Simulation summary

At the r²SCAN+rVV10 level, Y-doped wurtzite Al0.75Sc0.25N with Y on 16.7% of cation sites ((0001) film, -2% biaxial strain, one Al28Sc12Y8N48 SQS) shows a mean Z* of Al normal to the c axis of 2.64 e, a mean transverse (Born) effective charge Z*T of Al for displacement and polarization along c of 2.71 e, a mean Z* of Y normal to the c axis of 3.26 e, a mean transverse (Born) effective charge Z*T of Y for displacement and polarization along c of 3.34 e, a mean Z* of Sc normal to the c axis of 3.04 e and a mean transverse (Born) effective charge Z*T of Sc for displacement and polarization along c of 3.25 e.
According to r²SCAN+rVV10, wurtzite AlN with Zn on 8.33% of the cation sites and O on 8.33% of the anion sites (stress-free, one quasi-random Al44Zn4N44O4 cell) has a mean Z* of Al normal to the c axis of 2.54 e, a mean transverse (Born) effective charge Z*T of Al for displacement and polarization along c of 2.69 e, a mean Z* of Zn normal to the c axis of 1.80 e, a mean transverse (Born) effective charge Z*T of Zn for displacement and polarization along c of 1.98 e, a mean Z* of N normal to the c axis of -2.50 e and a mean transverse (Born) effective charge Z*T of N for displacement and polarization along c of -2.65 e.
At the r²SCAN+rVV10 level, Al-doped m-Hf0.5Zr0.5O2 (P21/c), 12.5 cat% Al, with 3.12% compensating O vacancies (Hf14Zr14Al4O62 SQS supercell, one configuration, matched to the polar phase's (111) plane at 0% biaxial strain, own lowest-energy orientation) (remark: the monoclinic phase is strongly distorted) shows an average dynamical charge of Al, Born (transverse) of 3.35 e, an average dynamical charge of Hf, Born (transverse) of 5.11 e, an average dynamical charge of Zr, Born (transverse) of 5.15 e and an average dynamical charge of O, Born (transverse) of -2.53 e.
At the r²SCAN+rVV10 level, Ga-doped wurtzite Al0.75Sc0.25N with Ga on 25% of cation sites (zero pressure, one Al24Sc12Ga12N48 SQS) shows a mean Z* of Al normal to the c axis of 2.61 e, a mean transverse (Born) effective charge Z*T of Al for displacement and polarization along c of 2.72 e, a mean Z* of Ga normal to the c axis of 2.66 e, a mean transverse (Born) effective charge Z*T of Ga for displacement and polarization along c of 2.79 e, a mean Z* of Sc normal to the c axis of 3.01 e and a mean transverse (Born) effective charge Z*T of Sc for displacement and polarization along c of 3.26 e.
At the r²SCAN+rVV10 level, t-ZrO2 (space group P42/nmc) co-doped with 3.12% Al and 3.12% Gd on cation sites plus 1.56% compensating V_O per O site (zero pressure, one Zr30AlGdO63 SQS) shows an average dynamical charge of Al, Born (transverse) of 3.21 e, an average dynamical charge of Zr, Born (transverse) of 5.39 e, an average dynamical charge of Gd, Born (transverse) of 4.05 e and an average dynamical charge of O, Born (transverse) of -2.68 e.
At the r²SCAN+rVV10 level, wurtzite Al0.67Sc0.33N with C on 4.17% of the anion sites and O on 4.17% of the anion sites (stress-free, one quasi-random Al32Sc16C2N44O2 cell) shows a mean Z* of Al normal to the c axis of 2.63 e, a mean transverse (Born) effective charge Z*T of Al for displacement and polarization along c of 2.72 e, a mean Z* of Sc normal to the c axis of 3.00 e, a mean transverse (Born) effective charge Z*T of Sc for displacement and polarization along c of 3.43 e, a mean Z* of N normal to the c axis of -2.78 e and a mean transverse (Born) effective charge Z*T of N for displacement and polarization along c of -2.96 e.
At the r²SCAN+rVV10 level, HfO2 in the tetragonal P42/nmc phase with 6.25% aluminum and 6.25% tantalum substitution on the cation sublattice (Hf28Al2Ta2O64 SQS supercell, one configuration, matched to the polar phase's (001) plane at 0% biaxial strain, own lowest-energy orientation) (remark: the tetragonal cell is distorted, and is tetragonal only on average) shows an average dynamical charge of Al, Born (transverse) of 3.23 e, an average dynamical charge of Hf, Born (transverse) of 5.15 e, an average dynamical charge of Ta, Born (transverse) of 6.08 e and an average dynamical charge of O, Born (transverse) of -2.54 e.
At the r²SCAN+rVV10 level, wurtzite Al0.75Sc0.25N with La on 16.7% of the cation sites ((0001) film at -1% biaxial strain, one quasi-random Al28Sc12La8N48 cell) shows a mean Z* of Al normal to the c axis of 2.66 e, a mean transverse (Born) effective charge Z*T of Al for displacement and polarization along c of 2.74 e, a mean Z* of La normal to the c axis of 3.89 e, a mean transverse (Born) effective charge Z*T of La for displacement and polarization along c of 3.91 e, a mean Z* of Sc normal to the c axis of 3.12 e and a mean transverse (Born) effective charge Z*T of Sc for displacement and polarization along c of 3.30 e.
According to r²SCAN+rVV10, monoclinic HfO2 (P21/c) alloyed with Al and V at 3.12% and 3.12% of the metal sites, respectively (zero pressure, one Hf30AlVO64 SQS) has an average dynamical charge of Al, Born (transverse) of 3.49 e, an average dynamical charge of Hf, Born (transverse) of 5.15 e, an average dynamical charge of V, Born (transverse) of 5.46 e and an average dynamical charge of O, Born (transverse) of -2.55 e.
According to r²SCAN+rVV10, Ca/Ti co-substituted wurtzite AlN with cation-site fractions of 25% Ca and 25% Ti (zero pressure, one Al24Ca12Ti12N48 SQS) has a mean Z* of Al normal to the c axis of 2.73 e, a mean transverse (Born) effective charge Z*T of Al for displacement and polarization along c of 2.84 e, a mean Z* of Ca normal to the c axis of 2.23 e, a mean transverse (Born) effective charge Z*T of Ca for displacement and polarization along c of 2.32 e, a mean Z* of Ti normal to the c axis of 3.45 e and a mean transverse (Born) effective charge Z*T of Ti for displacement and polarization along c of 3.44 e.
At the r²SCAN+rVV10 level, Al-doped m-Hf0.5Zr0.5O2 (P21/c), 6.25 cat% Al, with 1.56% compensating O vacancies (Hf15Zr15Al2O63 SQS supercell, one configuration, matched to the polar phase's (111) plane at -2% biaxial strain, own lowest-energy orientation) (remark: the monoclinic phase is strongly distorted) shows an average dynamical charge of Al, Born (transverse) of 3.31 e, an average dynamical charge of Hf, Born (transverse) of 5.13 e, an average dynamical charge of Zr, Born (transverse) of 5.25 e and an average dynamical charge of O, Born (transverse) of -2.58 e.
According to r²SCAN+rVV10, Hf0.5Zr0.5O2 (polar orthorhombic, Pca2_1) co-doped with Al on 6.25% and Ge on 3.12% of cation sites, with charge-compensating vacancies on 1.56% of the O sublattice (zero pressure, one Zr15Hf14Al2GeO63 SQS) has an average dynamical charge of Al, Born (transverse) of 3.34 e, an average dynamical charge of Hf, Born (transverse) of 5.19 e, an average dynamical charge of Zr, Born (transverse) of 5.28 e, an average dynamical charge of Ge, Born (transverse) of 4.40 e and an average dynamical charge of O, Born (transverse) of -2.59 e.
According to r²SCAN+rVV10, cation–anion co-doped tetragonal ZrO2 (P42/nmc) with Al on 3.12% of cation sites and F on 1.56% of anion sites (zero pressure, one Zr31AlO63F SQS) has an average dynamical charge of Al, Born (transverse) of 3.24 e, an average dynamical charge of Zr, Born (transverse) of 5.42 e, an average dynamical charge of O, Born (transverse) of -2.70 e and an average dynamical charge of F, Born (transverse) of -1.48 e.
At the r²SCAN+rVV10 level, Mg/Ge co-substituted wurtzite AlN with cation-site fractions of 16.7% Mg and 16.7% Ge (zero pressure, one Al32Mg8Ge8N48 SQS) shows a mean Z* of Al normal to the c axis of 2.56 e, a mean transverse (Born) effective charge Z*T of Al for displacement and polarization along c of 2.68 e, a mean Z* of Mg normal to the c axis of 1.82 e, a mean transverse (Born) effective charge Z*T of Mg for displacement and polarization along c of 1.98 e, a mean Z* of Ge normal to the c axis of 3.04 e and a mean transverse (Born) effective charge Z*T of Ge for displacement and polarization along c of 3.17 e.
At the r²SCAN+rVV10 level, cation–anion co-doped tetragonal HfO2 (P42/nmc) with Al on 6.25% of cation sites and F on 3.12% of anion sites (zero pressure, one Hf30Al2O62F2 SQS) (remark: the cell is held, and may deform if free) shows an average dynamical charge of Al, Born (transverse) of 3.23 e, an average dynamical charge of Hf, Born (transverse) of 5.19 e, an average dynamical charge of O, Born (transverse) of -2.57 e and an average dynamical charge of F, Born (transverse) of -1.51 e.
At the r²SCAN+rVV10 level, wurtzite Al0.75Sc0.25N with Y on 8.33% of the cation sites ((0001) film at -3% biaxial strain, one quasi-random Al32Sc12Y4N48 cell) shows a mean Z* of Al normal to the c axis of 2.61 e, a mean transverse (Born) effective charge Z*T of Al for displacement and polarization along c of 2.71 e, a mean Z* of Y normal to the c axis of 3.26 e, a mean transverse (Born) effective charge Z*T of Y for displacement and polarization along c of 3.30 e, a mean Z* of Sc normal to the c axis of 3.07 e and a mean transverse (Born) effective charge Z*T of Sc for displacement and polarization along c of 3.19 e.
According to r²SCAN+rVV10, monoclinic ZrO2 (P21/c) alloyed with Al and Mo at 12.5% and 6.25% of the metal sites, respectively (zero pressure, one Zr26Al4Mo2O64 SQS) (remark: the monoclinic phase is strongly distorted) has an average dynamical charge of Al, Born (transverse) of 3.39 e, an average dynamical charge of Zr, Born (transverse) of 5.29 e, an average dynamical charge of Mo, Born (transverse) of 6.13 e and an average dynamical charge of O, Born (transverse) of -2.55 e.
According to r²SCAN+rVV10, wurtzite AlN with B on 4.17% of the cation sites ((0001) film at -2% biaxial strain, one quasi-random Al46B2N48 cell) has a mean Z* of Al normal to the c axis of 2.52 e, a mean transverse (Born) effective charge Z*T of Al for displacement and polarization along c of 2.67 e, a mean Z* of B normal to the c axis of 2.34 e, a mean transverse (Born) effective charge Z*T of B for displacement and polarization along c of 2.38 e, a mean Z* of N normal to the c axis of -2.52 e and a mean transverse (Born) effective charge Z*T of N for displacement and polarization along c of -2.66 e.
At the r²SCAN+rVV10 level, La-doped wurtzite AlN with La on 33.3% of cation sites ((0001) film, 0% biaxial strain, one Al32La16N48 SQS) shows a mean Z* of Al normal to the c axis of 2.64 e, a mean transverse (Born) effective charge Z*T of Al for displacement and polarization along c of 2.75 e, a mean Z* of La normal to the c axis of 3.86 e, a mean transverse (Born) effective charge Z*T of La for displacement and polarization along c of 3.92 e, a mean Z* of N normal to the c axis of -3.05 e and a mean transverse (Born) effective charge Z*T of N for displacement and polarization along c of -3.14 e.
At the r²SCAN+rVV10 level, wurtzite Al0.67Sc0.33N with Zn on 6.25% of the cation sites and compensating vacancies on 2.08% of the N sites (stress-free, one quasi-random Al29Sc16Zn3N47 cell) shows a mean Z* of Al normal to the c axis of 2.63 e, a mean transverse (Born) effective charge Z*T of Al for displacement and polarization along c of 2.76 e, a mean Z* of Sc normal to the c axis of 3.00 e, a mean transverse (Born) effective charge Z*T of Sc for displacement and polarization along c of 3.27 e, a mean Z* of Zn normal to the c axis of 1.71 e and a mean transverse (Born) effective charge Z*T of Zn for displacement and polarization along c of 1.60 e.
According to r²SCAN+rVV10, HfO2 in the tetragonal P42/nmc phase with 6.25% aluminum and 6.25% niobium substitution on the cation sublattice (Hf28Al2Nb2O64 SQS supercell, one configuration, matched to the polar phase's (001) plane at +2% biaxial strain, own lowest-energy orientation) (remark: the tetragonal cell is distorted, and is tetragonal only on average) has an average dynamical charge of Al, Born (transverse) of 3.24 e, an average dynamical charge of Hf, Born (transverse) of 5.13 e, an average dynamical charge of Nb, Born (transverse) of 5.89 e and an average dynamical charge of O, Born (transverse) of -2.53 e.
At the r²SCAN+rVV10 level, wurtzite AlN with La on 16.7% of the cation sites ((0001) film at +1% biaxial strain, one quasi-random Al40La8N48 cell) shows a mean Z* of Al normal to the c axis of 2.61 e, a mean transverse (Born) effective charge Z*T of Al for displacement and polarization along c of 2.72 e, a mean Z* of La normal to the c axis of 3.80 e, a mean transverse (Born) effective charge Z*T of La for displacement and polarization along c of 3.98 e, a mean Z* of N normal to the c axis of -2.80 e and a mean transverse (Born) effective charge Z*T of N for displacement and polarization along c of -2.93 e.
According to r²SCAN+rVV10, Ca/Si co-substituted wurtzite AlN with cation-site fractions of 16.7% Ca and 16.7% Si ((0001) film, +3% biaxial strain, one Al32Ca8Si8N48 SQS) has a mean Z* of Al normal to the c axis of 2.60 e, a mean transverse (Born) effective charge Z*T of Al for displacement and polarization along c of 2.74 e, a mean Z* of Ca normal to the c axis of 2.15 e, a mean transverse (Born) effective charge Z*T of Ca for displacement and polarization along c of 2.23 e, a mean Z* of Si normal to the c axis of 3.12 e and a mean transverse (Born) effective charge Z*T of Si for displacement and polarization along c of 3.13 e.
At the r²SCAN+rVV10 level, wurtzite AlN with Lu on 16.7% of the cation sites ((0001) film at 0% biaxial strain, one quasi-random Al40Lu8N48 cell) shows a mean Z* of Al normal to the c axis of 2.58 e, a mean transverse (Born) effective charge Z*T of Al for displacement and polarization along c of 2.71 e, a mean Z* of Lu normal to the c axis of 2.84 e, a mean transverse (Born) effective charge Z*T of Lu for displacement and polarization along c of 3.16 e, a mean Z* of N normal to the c axis of -2.63 e and a mean transverse (Born) effective charge Z*T of N for displacement and polarization along c of -2.79 e.
At the r²SCAN+rVV10 level, Ga-doped wurtzite Al0.67Sc0.33N with Ga on 16.7% of cation sites ((0001) film, -1% biaxial strain, one Al24Sc16Ga8N48 SQS) shows a mean Z* of Al normal to the c axis of 2.64 e, a mean transverse (Born) effective charge Z*T of Al for displacement and polarization along c of 2.72 e, a mean Z* of Sc normal to the c axis of 3.02 e, a mean transverse (Born) effective charge Z*T of Sc for displacement and polarization along c of 3.23 e, a mean Z* of Ga normal to the c axis of 2.65 e and a mean transverse (Born) effective charge Z*T of Ga for displacement and polarization along c of 2.84 e.
At the r²SCAN+rVV10 level, monoclinic (P21/c) Hf0.5Zr0.5O2 with Al on 12.5% and Ge on 6.25% of cation sites and compensating vacancies on 3.12% of O sites (zero pressure, one Hf13Zr13Al4Ge2O62 SQS) shows an average dynamical charge of Al, Born (transverse) of 3.30 e, an average dynamical charge of Hf, Born (transverse) of 5.09 e, an average dynamical charge of Zr, Born (transverse) of 5.13 e, an average dynamical charge of Ge, Born (transverse) of 4.11 e and an average dynamical charge of O, Born (transverse) of -2.49 e.
According to r²SCAN+rVV10, Ca/Hf co-substituted wurtzite Al0.75Sc0.25N with cation-site fractions of 8.33% Ca and 8.33% Hf (zero pressure, one Al28Sc12Hf4Ca4N48 SQS) has a mean Z* of Al normal to the c axis of 2.65 e, a mean transverse (Born) effective charge Z*T of Al for displacement and polarization along c of 2.76 e, a mean Z* of Hf normal to the c axis of 3.55 e, a mean transverse (Born) effective charge Z*T of Hf for displacement and polarization along c of 4.12 e, a mean Z* of Sc normal to the c axis of 3.02 e and a mean transverse (Born) effective charge Z*T of Sc for displacement and polarization along c of 3.32 e.
According to r²SCAN+rVV10, Hf0.5Zr0.5O2 in the tetragonal P42/nmc phase with 12.5% aluminum and 6.25% tungsten substitution on the cation sublattice (zero pressure, one Hf13Zr13Al4W2O64 SQS) (remark: the tetragonal cell is distorted, and is tetragonal only on average) has an average dynamical charge of Al, Born (transverse) of 3.28 e, an average dynamical charge of Hf, Born (transverse) of 5.23 e, an average dynamical charge of Zr, Born (transverse) of 5.29 e, an average dynamical charge of W, Born (transverse) of 6.49 e and an average dynamical charge of O, Born (transverse) of -2.54 e.
According to r²SCAN+rVV10, Gd-doped wurtzite AlN with Gd on 16.7% of cation sites ((0001) film, -1% biaxial strain, one Al40Gd8N48 SQS) has a mean Z* of Al normal to the c axis of 2.59 e, a mean transverse (Born) effective charge Z*T of Al for displacement and polarization along c of 2.70 e, a mean Z* of Gd normal to the c axis of 3.24 e, a mean transverse (Born) effective charge Z*T of Gd for displacement and polarization along c of 3.40 e, a mean Z* of N normal to the c axis of -2.70 e and a mean transverse (Born) effective charge Z*T of N for displacement and polarization along c of -2.82 e.
At the r²SCAN+rVV10 level, AlN (wurtzite), Zr content 6.25% of cation sites, compensating cation vacancies 2.08% of cation sites (zero pressure, one Al44Zr3N48 SQS) shows a mean Z* of Al normal to the c axis of 2.57 e, a mean transverse (Born) effective charge Z*T of Al for displacement and polarization along c of 2.73 e, a mean Z* of Zr normal to the c axis of 3.72 e, a mean transverse (Born) effective charge Z*T of Zr for displacement and polarization along c of 4.24 e, a mean Z* of N normal to the c axis of -2.59 e and a mean transverse (Born) effective charge Z*T of N for displacement and polarization along c of -2.77 e.
According to r²SCAN+rVV10, La-doped wurtzite AlN with La on 8.33% of cation sites ((0001) film, +2% biaxial strain, one Al44La4N48 SQS) has a mean Z* of Al normal to the c axis of 2.58 e, a mean transverse (Born) effective charge Z*T of Al for displacement and polarization along c of 2.74 e, a mean Z* of La normal to the c axis of 3.80 e, a mean transverse (Born) effective charge Z*T of La for displacement and polarization along c of 3.85 e, a mean Z* of N normal to the c axis of -2.68 e and a mean transverse (Born) effective charge Z*T of N for displacement and polarization along c of -2.83 e.
At the r²SCAN+rVV10 level, Al-doped polar orthorhombic ZrO2 (Pca2₁) with Al on 6.25% of cation sites and charge-compensating vacancies on 1.56% of O sites (zero pressure, one Zr30Al2O63 SQS) shows an average dynamical charge of Al, Born (transverse) of 3.37 e, an average dynamical charge of Zr, Born (transverse) of 5.33 e and an average dynamical charge of O, Born (transverse) of -2.64 e.